Simulation summary

Crystal, System, Theory, Remark, Result
amorphous oxide of Ga and Zn in the atomic ratio 5:1, "O atom (bonded to 3 Ga; 3.25 Å from the defect) at interstitial H (charge -1; as a hydroxyl; nearest metals Zn at 2.3 Å, Ga at 2.3 Å, Ga at 2.4 Å, Ga at 2.7 Å and Ga at 3.0 Å)", HSE06 on r²SCAN geometries, such values missed their lab check; a learned potential made the glass; metals trap two of the electrons; includes a lasting rearrangement of the glass, quadrupole coupling C_Q of ¹⁷O 5.53 MHz
amorphous In-Ga-Zn oxide (In:Ga:Zn = 1:3:6), "O atom (of a hydroxyl; neighbours Ga at 2.00 Å (which has 5 O), Zn at 2.10 Å (4 O), Zn at 2.15 Å (3 O); H at 0.987 Å; 0.99 Å from the defect) at interstitial H (charge -1; as a hydroxyl; nearest metals Zn at 2.6 Å, Zn at 2.6 Å, Zn at 2.6 Å, Ga at 2.6 Å and Zn at 2.8 Å)", LAK on r²SCAN geometries, "such values missed their lab check; a learned potential made the glass; it may ionize in a larger cell; metals trap two of the electrons, and in HSE06 such forms are almost never as stable as charge +1; includes a lasting rearrangement of the glass", quadrupole coupling C_Q of ¹⁷O -5.74 MHz; field-gradient asymmetry η 0.66
amorphous In-Ga-Zn oxide (In:Ga:Zn = 2:3:1), "O atom (bonded to 1 In, 2 Ga and 1 Zn; 2.76 Å from the defect) at an O vacancy holding two H (charge +2; as one H on metal and a hydroxyl; the missing O was bonded to 2 In and 1 Ga; nearest metals Ga at 1.8 Å, In at 2.1 Å, In at 2.5 Å, Ga at 2.9 Å and Zn at 3.1 Å)", HSE06 on r²SCAN geometries, such values missed their lab check; a learned potential made the glass, quadrupole coupling C_Q of ¹⁷O 3.31 MHz
amorphous oxide of In and Ga in the atomic ratio 1:5, "O atom (bonded to 3 Ga; 3.85 Å from the defect) at interstitial H (charge -1; as a hydroxyl; nearest metals Ga at 2.3 Å, Ga at 2.7 Å, Ga at 2.7 Å, Ga at 2.7 Å and In at 2.8 Å)", DFT-r2SCAN, "such values missed their lab check; a learned potential made the glass; metals trap two of the electrons, and in HSE06 such forms are almost never as stable as charge +1; includes a lasting rearrangement of the glass", quadrupole coupling C_Q of ¹⁷O 4.44 MHz; field-gradient asymmetry η 0.88